First-principles data

rock salt CsF [Fm-3m, no. 225], neutral interstitial H, in the fluorine-rich limit, using a cell of 32 atoms
functional: revTPSS
remark: doubtful: it includes the strain energy of another functional's geometry
defect formation enthalpy ΔH$_{f}$: 3.97 eV